crystal  symmetry  system  functional  result
orthorhombic Bi2 S4 Sb1  Imma  uniaxial strain ∥ [100]: -2%  DFT-r2SCAN  maximum distance from Bi to its first-shell neighbors 2.891 Å
tetragonal Ag1 Br1 Sr1 Te1  P4/nmm  -  DFT-PBEsol  theoretical energy gap 1.20 eV
rhombohedral Al2 Co2 Ti1  R3m  -3% strain along [0001], no Poisson relaxation  DFT-PBEsol  DOS near E_F (about ±0.2 eV) 0.974 states/eV per atom; spin polarisation in the vicinity of the Fermi level -18.15 %; maximum spin magnetic moment on a single atom 0.627 Bohr magnetons; elastic strain energy 11.74 meV/atom; σ_uniaxial (tensile > 0) -9.596 GPa
Nb2NiAl3  P63/mmc  -  SCAN  DOS near E_F (about ±0.4 eV) 0.452 states/eV per atom
tetragonal Ga1 Hg1 Rh2  P42/mmc  -  DFT-PBEsol  formation enthalpy -0.28 eV/atom
tetragonal Ir2 La1 Sn2  I4/mmm  -  DFT-r2SCAN  DOS near E_F (about ±0.2 eV) 0.379 states/eV per atom; arithmetic mean of the Voigt and Reuss shear moduli 55.72 GPa; isotropic Young's modulus in the Voigt–Reuss–Hill (VRH) scheme 145.1 GPa; elastic constant C11 182.9 GPa; elastic constant C12 99.40 GPa; elastic constant C13 86.88 GPa
Hf2ZrNbS8  P3m1  -  HSE06+D3(BJ)  theoretical energy gap 0.00 eV
rhombohedral Ba1 F6 Ni1  R-3m  ε_biax = +1.5% in the (0001) plane  DFT-r2SCAN  theoretical energy gap 2.06 eV